DFT results

Cs$_{4}$Al$_{6}$O$_{11}$ (C2/m, #12)
functional: r2SCAN
mass density: 4.08 g/cm³
decomposition energy (negative if stable): 151 meV atom⁻¹
atomization energy per atom: 5.39 eV/atom

BaBeSi$_{2}$O$_{6}$ (P2$_{1}$/c, #14)
functional: r2SCAN
mass density: 3.68 g/cm³
atomization energy per atom: 6.38 eV/atom

LaI3 (Cmcm)
functional: r2SCAN
mass density: 5.20 g/cm³
decomposition energy (negative if stable): -176 meV atom⁻¹
atomization energy per atom: 3.70 eV/atom
experiment: density = 5.63 g/cm³, cohesive energy = 3.67 eV per atom (heats of formation)

NaCo2Te2 (I4/mmm)
functional: r2SCAN
mass density: 5.71 g/cm³
decomposition energy (negative if stable): 163 meV atom⁻¹
atomization energy per atom: 3.26 eV/atom
N(E$_{F}$): 0.30 per eV per atom

PbSO$_{4}$ (Ama2, #40)
functional: r2SCAN+rVV10
mass density: 6.36 g/cm³
decomposition energy (negative if stable): 47 meV atom⁻¹
atomization energy per atom: 4.52 eV/atom
experiment: PbSO4 (Pnma): density = 6.2 g/cm³ (298 K), cohesive energy = 2390.4 kJ/mol (standard enthalpy of atomisation at 298 K)

VRe$_{5}$B$_{3}$ (C222, #21)
functional: r2SCAN
mass density: 16.58 g/cm³
decomposition energy (negative if stable): 27 meV atom⁻¹
atomization energy per atom: 7.14 eV/atom
N(E$_{F}$): 0.43 per eV per atom

HfSe$_{2}$S (P2$_{1}$/m, #11)
functional: r2SCAN+rVV10
mass density: 6.78 g/cm³
decomposition energy (negative if stable): 43 meV atom⁻¹
atomization energy per atom: 5.02 eV/atom

Na$_{2}$GeP$_{2}$Se$_{6}$ (P312, #149)
functional: r2SCAN+rVV10
mass density: 3.88 g/cm³
atomization energy per atom: 3.22 eV/atom